Calculations on Sc3NiGa3Ge2 (P-62m) with r²SCAN yield a room-temperature resistivity of 43 μΩ-cm.
With GGA-PBEsol, we obtain for PtCdAgZn (P4mm) (constrained to the PtAuAgZn lattice) a room-temperature resistivity of 6 μΩ-cm.